r2SCAN meta-GGA predicts that the Mg interstitial (Mg_i) in argutite (GeO2) has a Bader charge of the Mg atom in charge state +2 of 1.73 e. PBEsol on HSE06 geometries predicts that Mn on Si's site in diamond cubic Si (Fd-3m) (charge 0, spin 3/2, about C3v symmetry, nucleus: Mn with 4 Si at 2.42 to 2.48 Å, part of the defect and with the most spin) (remark: transition-metal guests' couplings missed their lab check; may be spin-contaminated; the orbital term is left out, and may be large) has an A_iso(⁵⁵Mn) of -32.0 MHz and a ⁵⁵Mn anisotropic hyperfine coupling b (A∥ = a + 2b) of 13.6 MHz. r²SCAN+rVV10 predicts that a short-circuited Ru(0001)/Hf0.5Zr0.5O2(111)/Ru(0001) capacitor with a polar Pca2_1 film (6 cation planes thick, ordered alloy, hcp Ru strained to fit the film, abrupt single-domain model, polarization counted from cubic fluorite, polarized from bottom to top, with one O vacancy just above cation plane 4 from the bottom (by its place in the cubic fluorite), on a site that is fourfold in the bulk, one per 45 Å², neutral cell) (remark: not checked against measurements) has a distance from the vacancy to the nearest Zr atom after relaxation of 2.14 Å, a distance from the vacancy to the nearest O atom after relaxation of 2.43 Å and a distance from the vacancy to the nearest Hf atom after relaxation of 2.22 Å. HSE06 (partly with r²SCAN force constants) + T-matrix and Boltzmann transport predicts that V_O in ZnInGaO4 (R3m, No. 160) (RTA at 300 K, 1×10²⁰ cm⁻³ neutral defects on Ga3Zn1-coordinated oxygen sites of the ordered structure) (remark: the same calculation in r2SCAN missed its lab check; the real, disordered material conducts heat much less well; a lower structure may have been missed; this charge state may not be the stable one) has a frequency below which phonons carry 50% of the heat of 1.5 THz and a phonon mean free path (MFP) at which cumulative κ reaches 50% of the total of 240 nm. PBE0-D3(BJ)//ωB97X-D3(BJ) predicts that the gas-phase dissociative ionization e⁻ + AlCl2(OiPr) → AlCl2⁺ + OiPr + 2 e⁻ (remark: not checked against measurements) has a minimum energy thermochemically required for the reaction at 0 K of 12.57 eV. HSE06 on r²SCAN geometries gives 4H-SiC (space group P6₃mc) in which Ge replaces 2.78% of the Si atoms (1.3×10²¹ cm⁻³) (periodic supercell, dopant charge state q = 0, h site next to 4 C, undoped r2SCAN cell parameters, site point group 3m, SOC not included) (remark: not checked against measurements; another form is close in energy, and other methods may prefer it) a valence-band shift ΔE_v relative to the undoped crystal, aligned at the host cores of 0.009 eV, a VBM spectral weight of 99 %, a percentage contribution of germanium to the valence band maximum (VBM) of 1.2 %, a ΔE_CBM (doped minus undoped, host cores aligned) of 0.023 eV, a spectral weight retained by the conduction band edge of 99 % and a Ge-projected weight of the conduction-band edge of 1.4 %. DD-RSH-CAM predicts that La on the Al site (La_Al) in ordered Sc0.125Al0.875N (Cm, No. 8) (chemically ordered alloy, 2a site, 4 N neighbors, mean bond length 1.91 Å) has a zero-phonon energy for electron capture at a centre of charge +1 of 4.90 eV, a d_FC (electron capture, initial charge state +1) of 0.77 eV, a mean phonon energy E_ph for capture of an electron by the +1 charge state of 72 meV, a lower limit of the Huang-Rhys parameter for electron capture at q = +1 of 10.7, a classical NMP barrier (e⁻ capture, initial charge state +1) of 5.51 eV and an E_em (radiative e⁻ capture, initial charge +1) of 4.13 eV. HSE06-D3(BJ)//r²SCAN+rVV10 gives the reaction MeSH → SMe* + H* (by S-H scission; MeSH = methanethiol) on amorphous Al2O3 surface bearing 7.2 OH groups per nm² (A = 1.11 nm² per cell) (remark: not checked against measurements; one patch of a glass that a learned potential made; the slab has a lower form) a reaction energy with the products still adsorbed, referenced to the separated reactants of -0.43 eV. r2SCAN meta-GGA predicts that H_i defect in amorphous In-Ga oxide, cation ratio In:Ga = 3:1 (q = +1, hydroxyl site: O coordinated by In (2.29 Å), In (2.40 Å), In (2.44 Å), next O 1.97 Å away from H) (remark: a learned potential made the glass; this method's wavenumbers just missed their lab check) has a harmonic ν(O-H) of 3441 cm-1, a d(O–H) of 0.981 Å and a Bader charge of H of 0.59 e. PBE0-D3(BJ) gives the gas-phase reaction HfCp2(NMe2)2 → HfCp2(NMe2) + NMe2 a length of the Hf-N bond to the dissociating ligand before dissociation of 2.074 Å, a total Wiberg-Mayer bond order to the leaving ligand of 0.92, a relaxed bond stiffness (inverse compliance) of the bond being cleaved of 253 N/m, a q_Bader(leaving ligand) in the reactant of -0.60 e and a D_e to unrelaxed fragments of 355 kJ/mol. CCSD(T)//PBE0-D3(BJ) gives the gas-phase reaction Ga(NMe2)3 + H2O → Ga(NMe2)2(OH) + HNMe2 (remark: not checked against measurements; the reactants first form a complex; the barrier from the reactants' complex may be much higher) an enthalpy of activation at 298 K (one step, relative to separated reactants) of -16.4 kJ/mol. r²SCAN+rVV10 predicts that the reaction H* + Cl* → HCl(g) (recombinative desorption) at neighbouring atoms of two dimers in one row (Ge-H and Sn-Cl) on otherwise clean Ge(001)-(2×1) surface (A = 2.56 nm² per surface cell) has a ZPE contribution to the reaction energy, taken to the separated products of -0.05 eV. ωB97M-V/SMD//B3LYP-D4 gives the aqueous cleavage of the Si-Sn bond of Si(OH)3-SnH3 (a cluster model of SiGeSn) by water (3 further explicit waters, in pure water, associative path) (remark: this method missed its lab check) an electronic energy of the third intermediate relative to the separated reactants (with the bond broken and a new group on the center) of -7.9 kJ/mol, an electronic energy of the fourth transition state relative to the separated reactants (Si-O breaks and H transfer) of 2.5 kJ/mol, an electronic energy of the fourth intermediate relative to the separated reactants (with the bond broken and a new group on the center) of -38.9 kJ/mol, an electronic energy of the fifth transition state relative to the separated reactants (H transfer) of -13.3 kJ/mol and an electronic energy of the product complex relative to the isolated reactants of -124.1 kJ/mol. rev-vdW-DF2//r²SCAN+rVV10 predicts that NH2 adsorbed on the clean MgO(100) surface (coverage 0.71 × 10¹⁴ cm⁻², molecular state) (remark: not checked against measurements) has an adsorption energy (negative if bound) of -0.72 eV. r²SCAN on r²SCAN+rVV10 geometries predicts that an O atom (in Br2HHfO; bonded to H and Hf; donating an H bond to O) of the adsorbed product of the step O-HfBr3* + H2O → O-HfBr2(OH)* + HBr (earlier: HfBr4 binds at O-H and loses Br as HBr) on α-cristobalite SiO2(101) slab with single (Q3) silanols at a coverage of 4.9 nm⁻² (adsorbed at an areal density of 0.61/nm²) (remark: the product may have lower forms) has a ground-state Bader charge of O of -1.33 e, a final-state partial charge on O from Bader analysis, including the charge of the core hole of -0.80 e and an extra electrons in the adsorbate's Bader volumes with the core hole relative to the ground state (overestimate of charge transfer) of 0.15. DD-r²SCAN + one-dimensional multiphonon theory with HSE06 coupling predicts that Hg on the Si site (Hg_Si) in beta-Si3N4 (P63/m, No. 176) (μ_tot(q = 0) = 2 μB, μ_tot(q = -1) = 1 μB) (remark: from an extrapolated curve; near or past the s-wave limit, so it only shows fast capture; depends on where the coupling is taken; such values missed their lab check badly, and real capture can be far faster) has a hole capture cross-section σ_p at 300 K via direct multiphonon emission, defect charge q = -1 before capture of 9.1e-15 cm². ωB97X-D3(BJ) predicts that gaseous SiPhCl3⁻ (doublet, anion of: trichloro(phenyl)silane) has a maximum bond angle θ(Cl-Si-Cl) of 158 degrees. one-shot HSE06 on r²SCAN+rVV10 orbitals and geometries predicts that a free-standing (110) film of 16 cation layers cut from monoclinic (P21/c) HfO2 (bare) (remark: not checked against measurements; the k-mesh can miss a band edge) has an E_vac − E_VBM averaged over both surfaces of 6.83 eV, an E_vac − E_CBM averaged over both faces of 1.51 eV and a calculated band gap (counting any surface states) of 5.32 eV. r²SCAN-D4//ωB97X-D3(BJ) predicts that electron-impact cracking of ReO2F gas to ReOF⁺ + O + 2e⁻ (remark: not checked against measurements) has a minimum energy thermochemically required for the reaction at 0 K of 16.17 eV. r²SCAN+rVV10 gives wurtzite Al0.83Sc0.17N alloyed with In at 12.5% of the cation sites (zero stress, one Al34Sc8In6N48 SQS supercell, coherent switching path through the planar layered-hexagonal structure) a volume per cation site (TS) of 21.88 Å^3, a c/a ratio at the transition state of 1.281 and a calculated band gap (at the transition state) of 2.64 eV. scalar-relativistic ωB97M-V predicts that an isolated pair of neutral W and Pt atoms (lowest electronic state found, spin-unrestricted) (remark: unlike r2SCAN's) has a N↑ − N↓ at 0.6 Å separation of 0.00 and a N↑ − N↓ at 1.4 Å separation of 2. ωB97X-D3(BJ) predicts that gas-phase silyl group transfer between MoO2Cl2 and SiH4 producing MoO2(SiH3)Cl and HCl has a R_Mo–Cl (reacting bond in reactant 1) of 2.24 Å, a MBO of the reacting Mo–Cl bond in reactant 1 of 1.00, a first reactant's Hirshfeld charge on molybdenum of 0.89 e, a length of the reacting H–Si bond in the second reactant of 1.48 Å and a Mayer bond index for the H-Si bond that reacts in the second reactant of 0.96. r²SCAN+rVV10 gives the reaction BuSH → SBu* + H* (by S-H scission, with the H going to the surface's N; BuSH = butanethiol) on bare TiN(100) (1.16 nm² cell) (remark: not checked against measurements) a reaction energy with the products still adsorbed, referenced to the separated reactants of -1.10 eV. DD-RSH-CAM predicts that the H interstitial (H_i) in 3R-MoS2 (remark: a lower state may be missing; a charge may not be stable; not checked against measurements) has a (0/+1) charge transition level above the VBM of 0.91 eV, a (0/+1) charge transition level below the CBM of 0.47 eV, a (-1/0) charge transition level above the VBM of 1.12 eV and a (-1/0) charge transition level below the CBM of 0.27 eV.